Calculated properties

compound; symmetry; system; method; result
solid Mn(C2H12B2N)2 (C2H12B2N has SMILES [BH3-][N+]([BH3-])(C)C); -; molecular crystal, space group I-42d, 4 formula units per primitive cell; rev-vdW-DF2; "ρ_calc 1.119 g/cm^3; lattice constant a 11.222 Å; lattice constant c 18.703 Å; lowest optical phonon frequency at Γ 39 cm-1"
cubic Cu; Fm-3m; randomly distributed substitutional Re on Cu sites, 12.0 per 100 lattice sites; DFT-PBEsol; "ρ_calc 11.0 g/cm^3; volume change relative to the perfect crystal with the same number of lattice sites (uncertainty at least 0.5 percentage points) 4.7 %"
HfO2:Lu (6.25 cat%) in the monoclinic P21/c phase with compensating V_O on 1.56% of sites; -; clamped to the polar phase's (111) plane at +2% biaxial strain, in its own lowest orientation, one quasi-random Hf30Lu2O63 cell; r2SCAN+rVV10; "mass density ρ 10.426 g/cm^3; effective frequency of the polar lattice vibrations 337 cm-1"
cubic Rh; Fm-3m; randomly distributed substitutional Zn on Rh sites, 12.0 per 100 lattice sites; DFT-PBEsol; "ρ_calc 12.2 g/cm^3; volume change relative to the perfect crystal with the same number of lattice sites (uncertainty at least 0.5 percentage points) -0.1 %"